Calculated properties

When the (100) surface plane of Mg2Y2Cu [Ibam] (9.5 Å thick film) is calculated with HSE06, the density of states within about 0.2 eV of the Fermi level is 0.788 states/eV per atom.
When the (010) surface plane of HfZrSn [Pnma] (9.6 Å thick film) is calculated with r²SCAN, the density of states within about 0.2 eV of the Fermi level is 1.130 states/eV per atom.